Within DD-PBE0 on HSE06 geometries, the (F_O + S_O) complex in quartz (silicon dioxide) (P3₂21, No. 154) (charge 0, spin 1/2, about C1 symmetry, nucleus: Si with 2 O at 1.62 to 1.64 Å and 1 S at 2.11 Å, with the most spin) (remark: this charge is never the stable one; the isotropic part lacks core polarization) is found to have an isotropic hyperfine interaction with the ²⁹Si nucleus of -1086 MHz and an axial component b of the ²⁹Si hyperfine tensor (A∥ = a + 2b) of -62.2 MHz.

Within PBEsol ΔSCF on r²SCAN geometries, the (Se_S + Va_S) complex in molybdenite (molybdenum(IV) sulfide) (P6₃/mmc, No. 194) (2H polytype, at the measured lattice, charge 0, atom: Se with 3 Mo at 2.51 to 2.55 Å and 3 S at 3.10 to 3.21 Å, part of the defect) (remark: such values missed their lab check, which had only other elements) is found to have a Se 3d core-level binding energy shift relative to substitutional Se on the S site in charge state 0 of -0.03 eV.

Within HSE06-D3//r²SCAN+rVV10, CF₃COOH(ads) on bare monoclinic-phase ZrO₂(1̄11) (coverage 0.75 per nm², intact) (remark: not checked against measurements; at best metastable, as a reacted form is lower in r2SCAN+rVV10; a bond of the surface opens) is found to have an adsorption energy, negative when adsorption is favourable of -2.28 eV.

An ordered monolayer of the amine C8H19N (R-NH2 → RNH2*, R = octyl) on bare tetragonal SrTiO3(001), SrO-ended (3.3 molecules per nm², 1 per cell) was studied in rev-vdW-DF2 (remark: this kind of calculation missed its lab check), where its height of the monolayer's topmost atom above that of the uncoated surface, excluding hydrogen atoms equals 7.8 Å.

Within DFT-PBEsol, adsorbed atomic Si on Ca/Si-terminated CaSi₂(112̄0) (R3̄m phase) (top atoms shifted to the lowest form found in the cut's own cell) (remark: the same calculation in r2SCAN missed its lab check on pure metals' adatoms; a lower path may exist; may depend on the cell's size; this form of the face wouldn't be stable in equilibrium) is found to have an E_m (∥ [11̄0]) of 0.90 eV, a diffusion barrier E_m perpendicular to [11̄0] of 1.01 eV and a migration barrier across [11̄0] relative to the lowest metastable state on the path of 0.97 eV.

An O atom (bonded to 4 Zn; 3.59 Å from the defect) at interstitial H (charge -1; as a hydroxyl; nearest metals Zn at 2.5 Å, Zn at 2.6 Å, Zn at 2.7 Å, Zn at 2.7 Å and In at 2.9 Å) in amorphous In-Zn oxide (In:Zn = 1:3) was studied in DFT-r2SCAN (remark: such values missed their lab check; a learned potential made the glass; it may ionize in a larger cell; metals trap two of the electrons, and in HSE06 such forms are almost never as stable as charge +1; includes a lasting rearrangement of the glass), where its ¹⁷O quadrupole coupling C_Q (eQV_zz/h) equals 2.82 MHz and its η (EFG) equals 0.73.

Within RPBE on r²SCAN+rVV10 geometries, single Re atom on unsupported 1H-phase MoSe₂ monolayer with a Mo vacancy and three of the Se atoms bonded to it also missing, cut from the upper face (remark: the same calculation in r2SCAN+rVV10 missed its lab check) is found to have an E_sheet + E_free atom − E_sheet+atom at the most stable site of 6.93 eV and a relative energy of the deepest site (zero: adatom on pristine sheet) of -6.36 eV.

Within DD-RSH-CAM, Nb on Al's site in InAlP2 (P-4m2) is found to have an E_ZPL (electron capture, initial charge +1) of 1.55 eV, a Franck–Condon relaxation energy on electron trapping by the +1 charge state of 0.16 eV, a ⟨ħω⟩ (e⁻ capture, initial q = +1) of 39 meV, a S (Huang–Rhys, lower bound) for e⁻ capture at q = +1 of 4.2, a classical electron capture barrier for charge state +1 of 2.93 eV and a luminescence band maximum for radiative capture of an electron by the defect with charge +1 of 1.38 eV.

Within r²SCAN+rVV10, the reaction Si-H + HBr → Si-Br + H2 of one molecule with one Si-H bond in hydrogenated amorphous silicon carbon nitride (SiCN:H) with 21 at.% H (model composition Si₄₆N₃₂C₂₆H₂₈) (at one 1.49 Å bond picked for a low transition state, with the attacked Si bonded to 1 H and 3 C, and the leaving H to 1 Si) (remark: not checked against measurements; the glass is a bond-switching model; this glass's gap and easiest reactions may be those of defects) is found to have an initial-state energy (molecule next to the bond) referenced to the free gas and the bare glass of -0.16 eV.

An ordered monolayer of the carboxylic acid C5H10O2 (R-COOH → RCOO* + ½ H2, R = butyl) on bare Ni(111) (4.81 molecules per nm², 1 per cell) was studied in optB88-vdW on rev-vdW-DF2 geometries (remark: this kind of calculation missed its lab check; such changes were mostly too negative; noisy by about 0.05 eV), where its work-function modification Δϕ due to the coating equals -1.50 eV.

Within RPBE at r²SCAN's lattice, the (Be_Ga + Fᵢ) complex in gallium(III) nitride (GaN) (charge -1, Cs symmetry, local vibrational mode: the 3rd highest of 7, mostly of atoms other than the defect's F and Be) (remark: may lie within the host's longitudinal optical band) is found to have a vibrational frequency in the harmonic approximation of 737 1/cm.

Within RPBE, the (C_S + Va_S) complex in tungstenite (tungsten disulphide) (P6₃/mmc, No. 194) (2H polytype, at the measured lattice, charge -1, Cs but nearly C3v symmetry) is found to have a mean C–W distance (defect C to 3 W neighbours) of 1.980 Å.

Within r²SCAN+rVV10 on rescaled rev-vdW-DF2 geometries, one Sb atom filling a single Ti vacancy 5.1 Å beneath the Si/Ti-terminated (210) facet of TiSi (axes b < c < a) (remark: the same calculation in rev-vdW-DF2 missed its lab check on pure metals) is found to have an energy change on replacing one titanium atom with antimony drawn from gaseous SbH₃ less 3/2 H₂, the removed atom going to solid titanium of 4.03 eV.

Within TASK on r²SCAN geometries, GaAlAs₂ (P-4m2) doped with magnesium to 3.4×10²⁰ cm⁻³ (3.12% of the gallium sites) (ordered alloy, periodic array of neutral dopants, at the undoped r2SCAN lattice, no spin-orbit coupling) (remark: not checked against measurements) is found to have a depth of E_F below the valence-band edge for rigid undoped-host bands with the same hole count of 0.126 eV and a DOS(E_F) of the pristine host under equivalent rigid-band hole doping of 4.5e+21 per eV per cm³.

A C atom (in a molecule with no bond to the surface; bonded to 3 H and C) of intact adsorbed BuOH on hydroxylated α-Al₂O₃(0001) surface with 15.3 bridging OH groups per nm² (coverage 0.73 per nm²) was studied in HSE06 ΔSCF on r²SCAN+rVV10 geometries, where its C 1s binding energy (referenced to the vacuum level of the adsorbate-free surface, calibrated to one measured line) equals 289.71 eV.

Within r²SCAN on r²SCAN+rVV10 geometries, a C atom (in a molecule with no bond to the surface; bonded to 3 H and C; one of 3 alike) of intact adsorbed GaEt3 on adsorbate-free Rh(111) (coverage 1.01 per nm²) (remark: at best metastable, as a reacted form is lower) is found to have a ground-state QTAIM charge of C of 0.05 e and a max–min spread in initial-state C 1s chemical shifts among like atoms of 0.06 eV.

Within rev-vdW-DF2//r²SCAN+rVV10, the removal of one surface atom as SiI(g) on I-covered Si(100) at 3.4 I atoms/nm², starting from the clean p(2×2) buckled-dimer surface (1.18 nm² cell) (remark: not checked against measurements; an upper bound) is found to have a lowest removal energy found among the sites, with any ligands supplied by the surface of 5.40 eV.

The ligand transfer Cl* + Sn(acac)2 → acac* + SnCl(acac), which hands acac to a top La atom (originally bonded to 8 Cl) on LaCl3(10-10) (1.96 nm² cell) was studied in ωB97M-V//r²SCAN+rVV10 (remark: not checked against measurements), where its energy of the most strongly bound state found relative to the separated reactants equals -2.25 eV and its E(separated products) − E(most strongly bound state found) equals 1.48 eV.

A Zn atom (bonded to 4 O; 3.89 Å from the defect) at an O vacancy (charge +2; the missing O was bonded to 1 In, 2 Ga and 1 Zn; nearest metals Ga at 2.1 Å, Ga at 2.3 Å, In at 2.7 Å, Ga at 3.0 Å and Zn at 3.0 Å) in amorphous oxide with a metal composition of In:Ga:Zn = 2:1:1 was studied in LAK on r²SCAN geometries (remark: such values missed their lab check; a learned potential made the glass; includes a lasting rearrangement of the glass), where its C_Q (e²qQ/h) of ⁶⁷Zn equals 21.0 MHz.

one Pt adatom on the Cu(110) surface biaxially compressed by 3% was studied in r²SCAN+rVV10 (remark: this method missed its lab check on metal adatoms; the adatom is metastable, as it's lower once it enters or rearranges the surface), where its E_ads (vs. isolated atom, negative = bound) equals -5.856 eV.

A Zn atom (bonded to 4 O; 3.20 Å from the defect) at an O vacancy holding two H (charge 0; as two H on metals; the missing O was bonded to 3 Ga; nearest metals Ga at 1.7 Å, Ga at 1.9 Å, Ga at 2.1 Å, Zn at 2.9 Å and Ga at 3.0 Å) in a-Ga-Zn-O (cation ratio Ga:Zn = 5:1) was studied in HSE06 on r²SCAN geometries (remark: such values missed their lab check; a learned potential made the glass), where its C_Q (e²qQ/h) of ⁶⁷Zn equals -23.8 MHz.

a shorted capacitor of polar (Pca21) ZrO2 (001) between W(110) electrodes (8 cation planes thick, bcc W strained to fit the film, abrupt single-domain model, polarization counted from cubic fluorite, with 1/2 F added for each outermost cation at its top interface) was studied in TASK on r²SCAN+rVV10 geometries (remark: not checked against measurements), where its ferroelectric modulation of the two-interface mean electron barrier (P↑ minus P↓) equals 0.07 eV.

Within transition-state theory on r²SCAN+rVV10, a single Re adatom on bare TaC(100) (remark: this method missed its lab check on barriers; functionals disagree on its spin) is found to have a surface-diffusion hop rate per path, lowest-barrier direction, 25 °C of 180000 s⁻¹, a surface-diffusion hop rate per path, lowest-barrier direction, 100 °C of 3.8e+06 s⁻¹, a surface-diffusion hop rate per path, lowest-barrier direction, 250 °C of 1.2e+08 s⁻¹ and a surface-diffusion hop rate per path, lowest-barrier direction, 400 °C of 8.4e+08 s⁻¹.

the gas-phase protolysis Pt(MeCp)(CH3)2F + HF → Pt(MeCp)(CH3)F2 + CH4 was studied in ωB97M-V//ωB97X-D3(BJ) (remark: this method missed its lab check on activation energies; part of the path wasn't followed, so the barrier may be higher), where its Δ‡H at 298 K (singlet PES, referenced to separated reactants) equals 153.8 kJ mol⁻¹.